When the (001) surface of In2ZrCl6 (C2/m) (5.7 Å film) is calculated with GGA-PBEsol, the surface energy σ is 0.0 J m-2.
When a 2D sheet of 4Ha-tantalum diselenide (1L) is calculated with r²SCAN+rVV10, the E_form is -0.8 eV/atom.
We ran CHGNet 0.3.0 (machine-learned potential) on the (100) face of ZrIn3 (I4/mmm, no. 139) (6.3 Å thick layer) and found that its surface energy σ is 0.5 J m-2.
We ran r²SCAN on a Ge atom occupying an Al lattice site (GeAl) in CdAl2Te4 (P-42m, no. 111) (1-in-8 replacement) (remark: doubtful: the moment doesn't fit the electron count, so bands are partly filled on this k-mesh) and found that its net spin magnetisation per cell is 0.500 μ_B and its largest single-site spin moment (m_max) is 0.057 μ_B.
When the (010) surface of Au3Sb2 (Pbam) (4.2 Å film) is calculated with MACE-MPA-0 (machine-learned potential), the surface energy σ is 0.2 J m-2.
When the (11-20) face of K4HgP2 (R-3m, no. 166) (8.4 Å thick layer) is calculated with GGA-PBEsol, the ionization energy is 2.8 eV.
We ran r²SCAN on the (11-20) face of WMoCrC3 (P3m1, no. 156) (5.7 Å thick layer) and found that its mean NN distance is 2.008 angstrom, its film thickness t from the outermost nuclear positions is 4.172 angstrom and its min. internuclear distance is 1.882 angstrom.
When SnSiC4N8 (P-43m) is calculated with B3PW91, the median energy of optical transitions is 8.639 eV.
We ran r²SCAN+SOC on S substituting for N (next to 4 Hf, 1 Mo and 1 Ti) in Hf2TiMoN2 (Amm2) (1 in 8) and found that its average DOS within approximately ±0.4 eV of the Fermi level is 0.545 states/eV per atom.
We ran r²SCAN+rVV10 on the (101) surface of Ti4CoSn (P4/mcc) (4.0 Å film) and found that its work function Φ is 4.2 eV.
We ran r²SCAN+rVV10 on ScVF6 (Fm-3m) (remark: doubtful: the run may have ended in a false, metastable or unconverged electronic or spin state) and found that its spin polarization near E_F is 100 %.
When PdAu5Cu4 (Cmmm, no. 65) is calculated with r²SCAN, the isotropic aggregate V_S is 1.633 km s⁻¹ and the θ_D from elastic constants is 223.3 K.
We ran GGA-PBEsol on a La atom occupying a Mo lattice site (LaMo) in A15 Mo3Sn (Pm-3n, no. 223) (dopant: La, 8.33%) and found that its average DOS within approximately ±0.4 eV of the Fermi level is 0.603 states/eV per atom.
When Co10NiCu (P3m1, no. 156) is calculated with SevenNet-0 (machine-learned potential), the Voigt–Reuss–Hill shear modulus is 58.24 GPa, the aggregate Young's modulus Y (VRH) is 154.5 GPa, the c11 is 249.3 GPa, the c12 is 132.9 GPa, the c13 is 74.54 GPa and the c33 is 274.3 GPa.
We ran r²SCAN on a neutral missing La atom (VLa) (next to 3 As, 3 Ge and 8 La) in La10Ge3As3 (P31m, no. 157) (periodic cell with 48 atoms) and found that its mean radial shift ⟨Δr⟩ of the defect's first neighbours (negative if inward) is -0.067 angstrom and its max. displacement of host atoms is 0.312 angstrom.
When the (110) face of Sc4ZrRh (C2/m, no. 12) (12.6 Å thick layer) is calculated with r²SCAN, the work function Φ is 3.0 eV.
When the (100) face of VNbO4 (Cmm2, no. 35) (9.9 Å thick layer) is calculated with GGA-PBEsol, the average DOS within approximately ±0.2 eV of the Fermi level is 0.414 states/eV per atom, the spin polarization near E_F is 37.08 % and the largest single-site spin moment (m_max) is 1.573 μ_B.
We ran GGA-PBEsol on a neutral Pd-on-Fe antisite in MnFePd3Ni3 (P4mm) (32-atom cell, from the pure elements) and found that its energy of formation is 0.6 eV.
We ran GGA-PBEsol on a Pd atom occupying a Co lattice site (PdCo) (site 3 of 3) in TaCo3 (I4/mmm, no. 139) (1-in-24 replacement) and found that its spin polarization near E_F is -23.34 % and its largest single-site spin moment (m_max) is 0.714 μ_B.
We ran WC on Sc3PdGa2 (P4/mmm, no. 123) and found that its calculated energy band gap is 0.0 eV.
We ran LDA on a neutral S vacancy (site 2 of 5) in Hf2Zr2TaS10 (P-3m1) (45-atom cell) and found that its average DOS within approximately ±0.4 eV of the Fermi level is 0.185 states/eV per atom.
We ran GGA-PBEsol on the (110) face of Nb2Co3Cu (Ama2, no. 40) (8.5 Å thick layer) and found that its total magnetic moment per atom is 0.2 μ_B/atom.
When the (110) surface of Sr5Ca (P4/mmm) (13.1 Å film) is calculated with GGA-PBEsol, the surface energy σ is 0.4 J m-2.
We ran LDA on Y4Ag4Se3STe4 (Cm) (remark: doubtful: it includes the strain energy of another functional's geometry) and found that its E_form is -1.1 eV/atom.
When Mn3Fe2Co (Cmm2) is calculated with MACE-MPA-0 (machine-learned potential), the bulk modulus B_0 is 108 GPa.
We ran HSE on an Ag atom occupying an Ir lattice site (AgIr) in IrAl6Si2 (P31m, no. 157) (1-in-6 replacement) and found that its energy of substitution is 3.6 eV.
We ran optPBE-vdW on a neutral missing Sr atom (Va_Sr) (site 2 of 2) in Sr4MoVO8 (Cmmm, no. 65) (periodic cell with 28 atoms) and found that its average DOS within approximately ±0.4 eV of the Fermi level is 0.326 states/eV per atom and its largest single-site spin moment (m_max) is 0.833 μ_B.
When a neutral missing Cs atom (VCs) in Cs2Pb2STe2 (C2/m, no. 12) (28-atom host supercell, chemical potentials taken from the elemental phases) is calculated with HSE (remark: doubtful: it includes the strain energy of another functional's geometry), the energy of formation is 2.3 eV.
When a Hg atom occupying an Al lattice site (HgAl) in AgAlSnSe4 (Imma, no. 74) (1-in-4 replacement) is calculated with GGA-PBEsol, the energy of substitution is 2.4 eV.
When a neutral missing O atom (VO) in TlCrC2O6 (R-3, no. 148) (periodic cell with 30 atoms) is calculated with r²SCAN+rVV10, the net spin magnetisation per cell is 9 μ_B and the largest single-site spin moment (m_max) is 2.625 μ_B.
We ran r²SCAN+D3(BJ) on 1T-tantalum disulfide and found that its average DOS within approximately ±0.4 eV of the Fermi level is 0.454 states/eV per atom.
When the (100) surface of Hf4VN4 (I4/m) (10.3 Å film) is calculated with GGA-PBEsol, the average DOS within approximately ±0.2 eV of the Fermi level is 0.538 states/eV per atom.